Formula & Space group & Case & Method & Strain energy [meV/atom] & Stress along the uniaxial loading direction (positive for tension) [GPa] \\
\hline
MnTi2O4 & Fd-3m & +1.5% uniaxial strain along [110], other dimensions held & CHGNet 0.3.0 (machine-learned potential) & 1.078 & 1.958 \\